Calculated properties

Al2CrS4 in I-4
functional: DFT (r2SCAN)
density: 2.54 g/cm³
cohesive energy: 4.30 eV/atom
lab value: Al2CrS4 (spinel, Fd-3m): density = 3.19 g/cm³ (X-ray density)

MoO₅P in P4/n
functional: r2SCAN+rVV10
bulk modulus: 67 GPa

NiMoP in P6̄2m
functional: DFT (r2SCAN)
density: 8.47 g/cm³
energy above competing phases: -43 meV/atom
cohesive energy: 5.14 eV/atom
states at Fermi level: 0.79 per eV per atom
lab value: density = 8.26 g/cm³ (ordered Fe2P (C22) type, measured density)

Li4Ba3Ti2N6 in C2/m
functional: r2SCANh
volume: 14.7 Å³ per atom

Cr₃FeS₆ in P2₁/m
functional: DFT (r2SCAN)
net moment: 0.40 μB per atom

CdTlO₂Cl in R3̄m
functional: rev-vdW-DF2
volume: 18.6 Å³ per atom

NaGeBr₃ in Cmcm
functional: r2SCAN+rVV10
calculated band gap: 2.32 eV

GaCu₂BS₄ in Pmn2₁
functional: DFT (r2SCAN)
net moment: 0.00 μB per atom

Hg₂TlRbBr₆ in P2₁/m, NSP calculation
functional: r2SCAN+rVV10
energy of formation: -0.91 eV per atom

Cs3AlF6 in R-3c
functional: DFT (r2SCAN)
energy of formation: -3.39 eV per atom

rubidium fluorosilicate (Rb₂SiF₆) in Fm3̄m
functional: r2SCAN+rVV10
mean linear thermal expansion at 300 K in the full quasi-harmonic approximation by r2SCAN: 71.0 10⁻⁶/K
share of the other modes' expansion at 300 K that stiffening modes cancel, by r2SCAN: 0.0 %

As₂Cl₆O in P1̄
functional: PBE+D3
energy of formation: -0.77 eV per atom